Calculated properties

We ran SCAN+rVV10 on C$_{20}$H$_{28}$Br$_2$O$_4$ in P2$_1$/c (at a pressure of 2 GPa) and found that its calculated minimum direct band gap is 4.040 eV. When PdNb$_2$S$_6$ in C2/m is calculated with rev-vdW-DF2, the DOS within ~0.2 eV of E$_F$ is 0.169 states/eV per atom. We ran DFT (PBEsol) on Ti$_2$Ni$_3$ in Cmcm and found that its heat of formation is -0.44 eV per atom. We ran hybrid DFT (HSE06) on VRe in P21/m (+4.5% shear strain between [010] and [100]) and found that its DOS within ~0.2 eV of E$_F$ is 0.404 states/eV per atom and its mean Fermi speed is 6.390 10⁵ m/s. We ran PET-OMat-S (machine-learned potential) on LuNi$_6$Se$_8$ in Fm$\bar{3}$m (remark: without LO-TO splitting) and found that its ω$_{max}$(Γ) is 267 cm^-1. We ran DFT (PBEsol) on full-Heusler MnCo$_2$Sn (+2% [110] uniaxial strain) and found that its μ$_{orb}$ of the most magnetic element is 0.020 μB, its E$_{strain}$ is 3.504 meV atom⁻¹ and its uniaxial stress σ (positive in tension) is 4.556 GPa. We ran DFT (r2SCAN) on InAlAsSb in P2$_1$/m (lattice fixed to that of InAlPSb) and found that its calculated band gap is 0.00 eV. When double perovskite Sr$_2$CuWO$_6$ ((100) in-plane biaxial strain of +0.75%) is calculated with optB88-vdW, the calculated band gap is 0.00 eV. We ran DFT (PBEsol) on cubic AgTaO$_3$ (lattice fixed to that of KTaO$_3$) and found that its elastic modulus C$_{44}$ is 58.41 GPa, its ν (Hill average) is 0.307, its speed of sound (longitudinal, polycrystalline) is 5.960 km s⁻¹, its S-wave velocity of the polycrystalline material is 3.147 km s⁻¹ and its θ$_D$^el is 449.4 K. We ran WC on Al$_6$PAs$_5$ in R3 and found that its hole eff. mass (directional harmonic avg.) is 0.338 m_e. We ran HISS on Sr2CoO3Cl in P4/nmm (no spin) and found that its calculated band gap is 3.58 eV. When Zn$_4$MnSe$_4$Te in I$\bar{4}$ is calculated with r2SCAN+rVV10, the hole eff. mass (directional harmonic avg.) is 0.273 m_e and the maximum site-projected spin moment is 4.425 μB.